DFT results

Q: What does PBE give for SnMoO4F2 (Pmmm) (at 2 GPa)?
A: The volume is 15.4 Å³/atom.

Q: What does PBEsol give for CoCuGe2 (Pmn21, no. 31) (+1% equibiaxial strain in (100), other strain components zero)?
A: The mean distance to the nearest neighbour is 2.355 Å, the shortest distance from Ge to its first shell of neighbours is 2.337 Å and the longest distance from Ge to its first shell of neighbours is 2.862 Å.

Q: What does PET-OMat-S (machine-learned potential) give for rock-salt ScS (+4.5% equibiaxial strain in (111), other strain components zero) (remark: without LO-TO splitting)?
A: The highest zone-center phonon is 254 cm-1.

Task: estimate the PBEsol result for Mg2Zn3O5 (R3m, no. 160).
Answer: electron effective mass 0.23 m_e

Task: estimate the PBEsol result for a sheet of SnO (+1% biaxial strain in its plane).
Answer: electron affinity 2.53 eV

Task: estimate the MACE-MPA-0 (machine-learned potential) result for InTiF4 (P-43m, no. 215) (remark: without LO-TO splitting).
Answer: highest zone-center phonon 534 cm-1

Task: estimate the HSE06@PBE result for GaAl3P4 (Cm, no. 8) (fixed GaAl3As4 cell).
Answer: calculated smallest direct gap 2.469 eV

Q: What does PET-OMat-S (machine-learned potential) give for FeCoB2 (P21/m, no. 11) (under biaxial strain of -0.8% in the (001) plane)?
A: The energy relative to the unstrained cell is 1.462 meV/atom and the mean in-plane stress, positive in tension is -3.745 GPa.

Task: estimate the LDA result for Janus PtSSe.
Answer: density of states at the Fermi level 0.185 states/eV per atom and mean Fermi velocity 3.164 10⁵ m/s

Q: What does PBEsol give for InAlO3 (Pm-3m, no. 221) (fixed LaAlO3 cell) (remark: without LO-TO splitting)?
A: The highest zone-center phonon is 689 cm-1.

Q: What does r2SCAN give for Hg5S4Se (Imm2)?
A: The density is 7.490 g/cm³, the mean distance to the nearest neighbour is 2.575 Å, the lattice constant a is 4.233 Å, the lattice constant b is 21.17 Å, the lattice constant c is 5.988 Å and the mean distance from the Hg site to its 4 nearest neighbours is 2.594 Å.

Task: estimate the LAK result for phenacite-type Ge3N4.
Answer: electron effective mass 0.26 m_e